According to r2SCAN, AgSc2Si3 (Fmmm) has a states at the Fermi level of 0.31 per eV per atom.
According to r2SCAN, CuPtScY (Amm2) has a states at the Fermi level of 0.64 per eV per atom.